Calculated properties

compound; space group; system; functional; remark; result
rhombohedral HgInPSe; R3m, no. 160; -; hybrid DFT (HSE06); doubtful: it includes the strain energy of another functional's geometry; heat of formation -0.33 eV atom⁻¹
trigonal TiSnS₄; P3̄m1, no. 164; ε_biax = +2.25% in the (0001) plane; SOGGA11-X; -; theoretical direct gap E_g,dir 2.992 eV
rhombohedral RhAl₃S₆; R3̄, no. 148; -; DFT (LDA); -; "single-crystal elastic constant C13 54.29 GPa; single-crystal elastic constant C33 122.9 GPa; single-crystal elastic constant C44 53.07 GPa; Poisson's ratio (Voigt–Reuss–Hill average) 0.244; longitudinal acoustic velocity (polycrystalline average) 6.521 km s⁻¹; polycrystalline transverse sound velocity 3.795 km s⁻¹"
HfNb5N6; P-6m2; -; MACE-MPA-0 (machine-learned potential); -; frequency of the lowest Γ-point optical mode (negative values denote imaginary frequencies) 82.35 1/cm
orthorhombic BaPtAu₄; Cmmm, no. 65; 2 GPa; SCAN+rVV10; -; atomic volume 20.4 Å³/atom
cubic YAgSn; F4̄3m, no. 216; -; DFT (PBEsol); -; heat of formation -0.62 eV atom⁻¹
monoclinic ordered Al₀.₅Ga₀.₅Se; Cm, no. 8; keeping the AlGaTe₂ lattice; r²SCAN+D3(BJ); without LO-TO splitting; highest phonon wavenumber at q = 0 (without LO–TO splitting) 386 1/cm
Sr2WO5; C2/c; -; DFT (r2SCAN); -; heat of formation -2.91 eV atom⁻¹
rhombohedral Cs₃PS₃; R3m, no. 160; -; SevenNet-l3i5 (machine-learned potential); -; "Voigt–Reuss–Hill shear modulus 6.02 GPa; E_Hill 15.87 GPa; single-crystal elastic constant C11 22.22 GPa; single-crystal elastic constant C12 7.06 GPa; single-crystal elastic constant C13 10.55 GPa; single-crystal elastic constant C33 34.88 GPa"
tetragonal MnRuZn₄; P4/mmm, no. 123; -; DFT (r2SCAN); doubtful: it relaxed to a cell whose proportions differ from the given one's by over 8%; atomic volume 14.0 Å³/atom
monoclinic Sc₄AsSb₂Bi; P2/m, no. 10; ε_biax = -3.6% in the (001) plane; r²SCAN+rVV10+SOC; -; theoretical energy band gap 0.00 eV
rhombohedral Ag₃NO₃Se; R3c, no. 161; -; DFT (PBEsol); -; atomic volume 14.7 Å³/atom
AgHg2InSe4; I-42m; -2% biaxial strain in the (001) plane; HISS; -; theoretical energy band gap 0.78 eV
orthorhombic Cs₂AuCl; Cmcm, no. 63; -; hybrid DFT (HSE06); -; theoretical energy band gap 0.94 eV
BaSrCaAs2; Cmc21; -; DFT (PBEsol); -; "hole conductivity effective mass (directional harmonic mean) 0.522 m_0; Voigt–Reuss–Hill shear modulus 17.70 GPa; E_Hill 44.92 GPa; Poisson's ratio (Voigt–Reuss–Hill average) 0.269; longitudinal acoustic velocity (polycrystalline average) 3.636 km s⁻¹"
rhombohedral La₂AsBi; R3̄m, no. 166; -; MACE-MPA-0 (machine-learned potential); -; heat of formation -1.30 eV atom⁻¹
PtSO4; I-4; -; MACE-MPA-0 (machine-learned potential); -; "Voigt–Reuss–Hill shear modulus 30.02 GPa; E_Hill 74.62 GPa; single-crystal elastic constant C11 175.9 GPa; single-crystal elastic constant C12 -16.13 GPa; single-crystal elastic constant C13 22.93 GPa; single-crystal elastic constant C33 57.88 GPa"
hexagonal SrSn₅; P6/mmm, no. 191; -; PET-OMAD-S (machine-learned potential); without LO-TO splitting; highest phonon wavenumber at q = 0 (without LO–TO splitting) 144 1/cm
tetragonal BaSr₂CaPd; P4/mmm, no. 123; -; DFT (r2SCAN); -; electron-phonon resistivity at 300 K 31.2 μΩ·cm
tetragonal Li₄HfS₄; I4̄2m, no. 121; -; HSE12s; -; bulk modulus B 26 GPa
Ba2C; P4/nmm; -; DFT (r2SCAN); -; atomic volume 48.1 Å³/atom
tetragonal ordered Ga₀.₈Al₀.₂As; I4̄, no. 82; -; mTASK; -; hole conductivity effective mass (directional harmonic mean) 0.182 m_0
PbHOBr; P63mc; -; vdW-DF2; -; theoretical energy band gap 2.81 eV
HfTaV2C4; Cmmm; -; r²SCAN+SOC; -; heat of formation -0.66 eV atom⁻¹